Compound, System, Functional, Remark, Result
bare (0001)-oriented ruthenium surface, "C atom (bonded to H and 2 C, and to 2 Ru of the surface; one of 2 alike) of intact adsorbed Pt(MeCp)Me3, coverage 0.99 per nm²", r2SCAN ΔSCF on r2SCAN+rVV10 geometries, "not checked against measurements; partly dissociated, with a bond stretched by over 18%; at best metastable, as a reacted form is lower", "core-level C 1s binding-energy shift (relative to C bonded to H, 2 C and Pt in gaseous Pt(MeCp)Me3, 1.43, 1.43 and 2.33 Å from its heavy neighbours, after adding the adsorbate-free surface's work function) -0.41 eV; initial-state part of the C 1s shift (relative to C bonded to H, 2 C and Pt in gaseous Pt(MeCp)Me3, 1.43, 1.43 and 2.33 Å from its heavy neighbours, after adding the adsorbate-free surface's work function) 2.15 eV; final-state (screening) part of the C 1s shift (relative to C bonded to H, 2 C and Pt in gaseous Pt(MeCp)Me3, 1.43, 1.43 and 2.33 Å from its heavy neighbours, after adding the adsorbate-free surface's work function) -2.56 eV"
wurtzite Al0.75Sc0.25N with Y on 16.7% of the cation sites, "(0001) film at -3% biaxial strain, one quasi-random Al28Sc12Y8N48 cell, uniform polarization reversal through the layered hexagonal structure", r²SCAN, not checked against measurements, "barrier height for polarization switching 433.4 meV per formula unit; relative energy of the reversed state (initial state = 0, dopants not redistributed) -3.1 meV per formula unit"
CH3CNCH3 adsorbed on Ni/Si-terminated NiSi(111), -, optB88-vdW//rev-vdW-DF2, the same calculation in rev-vdW-DF2 missed its lab check, "formation energy taking CH₄(g), NH₃(g) and H₂(g) as reference states 1.73 eV"
the reaction CHCN* → CH* + CN* on Ni(111), -, optB88-vdW//rev-vdW-DF2, the same calculation in rev-vdW-DF2 missed its lab check, forward activation barrier from the adsorbed reactant 0.76 eV